r2SCAN+U run on Mn₁₅SnO₄F₂₄ (space group Cm) finished: E_f = -2.7 eV/atom
DFT (r2SCAN) run on U₂PtAl₃ (space group P6₃/mmc) finished: E_f = -0.6 eV/atom
DFT (r2SCAN) run on Ni4Ta2O9 (space group P-3c1) finished: E_f = -2.1 eV/atom
DFT (r2SCAN) run on Zr2TcTl (space group P4/mmm) finished: E_f = -0.3 eV/atom
r2SCAN+rVV10 run on BaLaBi2S6 (space group P21/c) finished: E_f = -1.4 eV/atom
hybrid DFT (HSE06) run on La₂₄BiTi₇O₄₈ (space group Cm) finished: E_f = -3.4 eV/atom
DFT (r2SCAN) run on Cu2ZnSnTe2Se2 (space group C2) finished: E_f = -0.4 eV/atom
r2SCAN+rVV10 run on CuInSnS4 (space group Imma) finished: E_f = -0.6 eV/atom
DFT (r2SCAN) run on Fe₂Al₃ (space group I4/mmm) finished: E_f = -0.2 eV/atom
DFT (r2SCAN) run on Ra3GeO5 (space group I4/mcm) finished: E_f = -2.6 eV/atom
DFT (r2SCAN) run on UNiGa₅ (space group P4/mmm) finished: E_f = -0.4 eV/atom
HSE06+D3 run on Bi₃GaS₆ (space group R3m) finished: E_f = -0.4 eV/atom
r2SCAN+rVV10 run on Sc₃BO₆ (space group Cmc2₁) finished: E_f = -3.6 eV/atom
DFT (r2SCAN) run on MnGaSi (space group P4/nmm) finished: E_f = -0.2 eV/atom
DFT-PBEsol run on HoRhIn (space group P-62m) finished: E_f = -0.8 eV/atom
r2SCANh run on Zn₁₂HfGe₅O₂₄ (space group P1) finished: E_f = -1.9 eV/atom